Calculated properties

crystal & space group & system & method & remark & result \\
\hline
PbxNi1−xS (x = 0.938) & Fm-3m & random substitutional alloy & r2SCAN+rVV10 & - & average Pb–S nearest-neighbor distance 2.98 Å; average Ni–S nearest-neighbor distance 2.75 Å \\
BaO & - & Ba migration by the vacancy mechanism, rock-salt, charge -2 & r2SCAN meta-GGA & not checked against measurements & E_m (shortest jump, 3.92 Å) 1.22 eV \\
trigonal Ni2Te (0001) surface & P-3m1 & terminated by Te over Ni & r2SCAN+rVV10 & - & surface energy γ 0.24 J/m2 \\
AsP3 & Cm & - & r2SCAN+rVV10 & - & energy per unit area required to peel a layer from the bulk 15.6 meV/Å^2; E_exf per atom 76 meV atom⁻¹; vacuum level shift ΔE_vac across the layer 0.27 eV; out-of-plane distance between a layer's outermost nuclei 1.33 Å \\